Computed values

At the DFT (PBEsol) level, a neutral vacancy on the Hf sublattice ($\mathrm{V_{Hf}}$) (site 2 of 2) in Hf$_2$WIrO$_8$ [Cmm2] (24-atom cell) shows a N(E) within ~0.4 eV of E$_F$ of 0.409 states/eV per atom. According to MS-PBEl, a neutral Pt vacancy in CoPtNiSi6 [P3m1] (simulation box of 36 atoms) has a N(E) within ~0.4 eV of E$_F$ of 0.232 states/eV per atom. According to HISS, Zr8Zn7Cu [I4/mmm] (close pair) has a N(E) within ~0.4 eV of E$_F$ of 0.443 states/eV per atom. According to HSE06 hybrid DFT, WMoRu$_5$Co [Amm2] has a N(E) within ~0.4 eV of E$_F$ of 0.604 states/eV per atom. At the r2SCAN+SOC level, a substitutional Al impurity at the Si site ($\mathrm{Al_{Si}}$) (next to 6 Pd and 3 Zr) in ZrPdSi [P31m] (1 in 9) shows a N(E) within ~0.4 eV of E$_F$ of 0.468 states/eV per atom. According to r2SCAN meta-GGA, a neutral Al-on-Co antisite in CoAl2 [P4/mmm] (24-atom cell) has a N(E) within ~0.4 eV of E$_F$ of 0.449 states/eV per atom. According to rVV10, Nb$_2$MoReS$_8$ [Imm2] has a N(E) within ~0.4 eV of E$_F$ of 0.541 states/eV per atom. According to DFT (PBEsol), TiCu$_2$Al [Fm-3m] has a N(E) within ~0.4 eV of E$_F$ of 0.451 states/eV per atom. At the SG4 level, Ag$_2$AuSn [Cmcm] shows a N(E) within ~0.4 eV of E$_F$ of 0.325 states/eV per atom. According to vdW-DF-cx, neutral antisite Ge on the P sublattice ($\mathrm{Ge_{P}}$) in YFe$_2$GeP [I4mm] (25-atom cell) (remark: doubtful: the average over energy may be far from the value at the Fermi level itself, and can even change the other way) has a N(E) within ~0.4 eV of E$_F$ of 0.726 states/eV per atom. At the DFT (PBEsol) level, ScRh$_2$Pt [P4/mmm] shows a N(E) within ~0.4 eV of E$_F$ of 0.860 states/eV per atom. According to HSE06 hybrid DFT, a neutral vacancy on the Ti sublattice ($\mathrm{V_{Ti}}$) (site 1 of 2) in Ti$_8$AlC$_4$ [I4/m] (26-atom cell) has a N(E) within ~0.4 eV of E$_F$ of 0.463 states/eV per atom. At the r2SCAN meta-GGA level, a substitutional Cu impurity at the Ni site ($\mathrm{Cu_{Ni}}$) (site 1 of 2) in RhNi$_3$Al$_4$ [P4/mmm] (1 in 12) shows a N(E) within ~0.4 eV of E$_F$ of 0.438 states/eV per atom. According to OFR2, RuCuAl$_4$ [I4/mmm] has a N(E) within ~0.4 eV of E$_F$ of 0.467 states/eV per atom. At the HSE06 hybrid DFT level, ordered Ba$_{0.5}$Sr$_{0.5}$MgSi [P4mm] shows a N(E) within ~0.4 eV of E$_F$ of 0.066 states/eV per atom. At the r2SCAN+SOC level, Zr$_3$MoRh$_2$ [P-3m1] shows a N(E) within ~0.4 eV of E$_F$ of 0.530 states/eV per atom. According to r2SCAN meta-GGA, neutral antisite P on the Al sublattice ($\mathrm{P_{Al}}$) in ordered Ga$_{0.75}$Al$_{0.25}$P$_{0.5}$Sb$_{0.5}$ [P3m1] (32-atom cell) has a N(E) within ~0.4 eV of E$_F$ of 0.180 states/eV per atom. At the revTPSS level, a neutral Rh-on-Ge antisite in Ba2Rh5Ge4 [Fmmm] (33-atom cell) shows a N(E) within ~0.4 eV of E$_F$ of 0.446 states/eV per atom. At the r2SCAN meta-GGA level, a substitutional Sn impurity at the Ga site ($\mathrm{Sn_{Ga}}$) in Heusler NbCo$_2$Ga (1 in 8) shows a N(E) within ~0.4 eV of E$_F$ of 0.204 states/eV per atom, a near-E$_F$ spin polarization of 82.75 %, a total magnetization of the cell of 17 μ_B and a largest single-site spin moment (m$_{max}$) of 1.225 μ_B. According to HSE06 hybrid DFT, MgPt$_2$Ga [I4/mmm] has a N(E) within ~0.4 eV of E$_F$ of 0.195 states/eV per atom. At the r2SCAN+SOC level, Ti3WGe4Si4 [P2] shows a N(E) within ~0.4 eV of E$_F$ of 0.358 states/eV per atom. At the r2SCAN meta-GGA level, a substitutional Bi impurity at the Ta site ($\mathrm{Bi_{Ta}}$) in Heusler TaCo$_2$Al (1 in 8) shows a N(E) within ~0.4 eV of E$_F$ of 0.227 states/eV per atom, a near-E$_F$ spin polarization of 95.31 %, a total magnetization of the cell of 16 μ_B and a largest single-site spin moment (m$_{max}$) of 1.242 μ_B. According to HSE06 hybrid DFT, a substitutional Sc impurity at the Y site ($\mathrm{Sc_{Y}}$) (next to 3 Bi, 2 Ga and 10 Y) in Y$_{10}$Ga$_3$Bi$_3$ [P-62m] (1 in 20) has a N(E) within ~0.4 eV of E$_F$ of 0.479 states/eV per atom. According to DFT (PBEsol), a neutral vacancy on the Zn sublattice ($\mathrm{V_{Zn}}$) in Mg$_4$Zn$_3$ [R-3] (28-atom cell) has a N(E) within ~0.4 eV of E$_F$ of 0.311 states/eV per atom.